DFT results

## tetragonal Hf4TiMoSi4 (P4/m, tetragonal)
vdW-DF-C09 results
computed band gap: 0.0 eV

## TiAl3-type Pd3In (I4/mmm, tetragonal), Zr(In) defect, 1 out of 8
r²SCAN results
substitution energy: -1.2 eV

## Sr5Ca (Pmmn), (010) surface, 18.7 Å film
r²SCAN results
work function: 2.5 eV

## VSnS4 (Imma), (110) surface, 7.4 Å film
GGA-PBEsol results
surface energy: 0.2 J/m²

## monoclinic ordered WS1.5Te0.5 (C2/m, monoclinic), 2D sheet, 2 layers thick
r2SCAN+D3(BJ) results
electron affinity: 3.4 eV

## cubic TiCu2Al (Fm-3m, cubic)
LDA results
density of states within about 0.4 eV of the Fermi level: 0.456 states/eV per atom

## NaGeSbO5 (C2/c), Sn substituting for Ge, 1 in 6
HSE results
computed widest gap near the Fermi level: 3.939 eV
computed gap between filled and empty levels: 3.939 eV

## hexagonal BaAuO2 (P63/mmc, hexagonal), (11-20) surface, thickness t = 6.3 Å
GGA-PBEsol results
surface energy: 0.4 J/m²

## hexagonal ScZnIn (P63mc, hexagonal), Zn(i)× defect, 36-site supercell
r²SCAN results
density of states within about 0.4 eV of the Fermi level: 0.342 states/eV per atom

## In5P2As2Sb (Cm), (010) surface, 4.3 Å film
GGA-PBEsol results
surface energy: 0.5 J/m²

## tetragonal RuNi4Al5 (P4/mmm, tetragonal)
r²SCAN results
density of states within about 0.2 eV of the Fermi level: 0.465 states/eV per atom

## cubic Cs2KVCl6 (Fm-3m, cubic)
r²SCAN results
spin polarisation near the Fermi level: 100 %
largest spin moment on one atom: 1.910 μB